According to HSE06 at r2SCAN's lattice, an Al_{Sc}-Al_{Sc} pair in cubic scandium sesquioxide (C1-symmetric defect with net charge +1) has a mean bond length d_Al–O over 3 bonds of the defect Al that forms the shortest single Al–O contact of 1.883 Å and an avg. Al–O separation (5 O neighbours, Al of the defect more distant from its closest O) of 1.953 Å.